First-principles data

[HSE06 on r²SCAN geometries] a-In-Ga-O (cation ratio In:Ga = 1:1), Ga atom (with a share of the trapped electrons; neighbours O at 1.87, 1.95 and 1.96 Å; nearest metal In at 3.06 Å; 1.57 Å from the defect) at an O vacancy (charge 0; the missing O was bonded to 3 In and 1 Ga; nearest metals Ga at 1.6 Å, In at 2.1 Å, In at 2.3 Å, In at 2.6 Å and In at 3.2 Å) (remark: such values missed their lab check; a learned potential made the glass; the sign means little, as η is near 1): C_Q(⁷¹Ga) = 11.0 MHz, EFG tensor asymmetry = 0.98